Computed values

HSE06 on r2SCAN geometries gives a Zn atom (bonded to 4 O; 2.50 Å from the defect) at interstitial H (charge +1; as a hydroxyl; nearest metals Zn at 2.5 Å, Ga at 2.5 Å, In at 2.6 Å, Zn at 2.6 Å and In at 2.9 Å) in amorphous form of InGaZnO4 (remark: such values missed their lab check; a learned potential made the glass; includes a lasting rearrangement of the glass) a zinc-67 quadrupolar coupling C_Q of 21.5 MHz.